## WCl₆ adsorbed on the fluorinated m-HfO₂(1̄11) surface with a surface F density of 18.3 nm⁻², molecularly adsorbed at 0.76 per nm²
r2SCAN+rVV10 results
remark: the surface is metastable, as it has a lower form
minimum nonbonded Cl(ads)···Hf(surf) distance: 3.60 Å
largest change in tungsten-chlorine bond length on adsorption: 0.037 Å